When the (110) surface of RuMoV₂ (Fm3̄m, no. 225) (6.4 Å thick film) is calculated with PBEsol, the surface energy is 3.14 J/m2.

When the (100) surface of beta-AlCuO₂ (7.8 Å thick film) is calculated with MACE-MPA-0 (machine-learned potential), the surface energy is 0.81 J/m2.

We ran PBE on the (010) surface of Sn₈AuPd (C222, no. 21) (11.6 Å thick film) (remark: doubtful: it includes the strain energy of another functional's geometry) and found that its surface energy is 0.44 J/m2.

When the (100) surface of Ga₂InN₃ (Cmc2₁, no. 36) (14.9 Å thick film) is calculated with WC (remark: doubtful: it includes the strain energy of another functional's geometry), the surface energy is 1.81 J/m2.

When the (010) surface of Nb₂O₅ (Pmmn, no. 59) (6.4 Å thick film) is calculated with CHGNet 0.3.0 (machine-learned potential), the surface energy is 0.45 J/m2.

When the (100) surface of tetragonal HfO₂ (7.2 Å thick film) is calculated with PW91 (remark: doubtful: it includes the strain energy of another functional's geometry), the surface energy is 1.05 J/m2.

We ran r2SCAN+D3(BJ) on the (112̄0) surface of AlInZnO₄ (R3m, no. 160) (4.9 Å thick film) and found that its surface energy is 1.60 J/m2.

We ran LDA on the (112̄0) surface of Zn₂SeTe (P3m1, no. 156) (10.3 Å thick film) (remark: doubtful: it includes the strain energy of another functional's geometry) and found that its surface energy is 0.43 J/m2.

When the (110) surface of GaSb (8.8 Å thick film) is calculated with SCAN (remark: doubtful: it includes the strain energy of another functional's geometry), the surface energy is 0.58 J/m2.

When the (100) surface of NiPtGeSi (Pmn2₁, no. 31) (5.3 Å thick film) is calculated with PBEsol, the surface energy is 1.69 J/m2.

We ran PET-OMat-S (machine-learned potential) on the (112̄0) surface of ZnCuMgO₃ (P3m1, no. 156) (4.8 Å thick film) and found that its surface energy is 0.95 J/m2.

When the (110) surface of AgTaS3 (Cmcm) (13.2 Å film) is calculated with PET-OMat-S (machine-learned potential), the surface energy is 0.71 J/m2.